tetragonal Ta3Mn2Ag [P4/mmm] | DFT-HSE06 | calculated bandgap 0.00 eV
LaAlO3 [Pm-3m], on the lattice of LaFeO3 | DFT-HSE06 | calculated bandgap 4.70 eV [measured: unstrained LaAlO3 (perovskite): band gap = 5.6 eV (d-state bandgap)]
Nb3V2Te4 [Cm], on the lattice of Ta2Nb3Te4 | DFT-HSE06 | calculated bandgap 0.00 eV
monoclinic NaLa2TaO6 [P21/c], biaxial ε∥ = +0.8%, (100) plane | DFT-HSE06 | calculated bandgap 5.63 eV
rhombohedral CdHg2Zn2S5 [R3m] | DFT-r2SCAN | calculated bandgap 0.79 eV
monoclinic Ag5Mg3 [C2/m] | DFT-HSE06 | calculated bandgap 0.00 eV
Pt7Pd [Fm-3m] | DFT-HSE06 | calculated bandgap 0.00 eV
orthorhombic MgY2Se4 [Fmm2] | B3PW91 (remark: doubtful: a label or description may not fit the structure that was computed) | calculated bandgap 0.84 eV
tetragonal ordered SnS0.5Se0.5 [P4/mmm] | DFT-r2SCAN | calculated bandgap 0.00 eV
orthorhombic Ti3MoIn2 [Cmmm] | r²SCAN+SOC | calculated bandgap 0.00 eV
Ag2InAsS4 [Ama2] | DFT-HSE06 (remark: doubtful: the cells may differ in a second way, such as a distortion that only some of them made, so their differences needn't come from the stated change) | calculated bandgap 2.39 eV
cubic Rb3TaTe4 [I-43m], biaxial ε∥ = +1.2%, (001) plane | DD-PBE0 | calculated bandgap 2.56 eV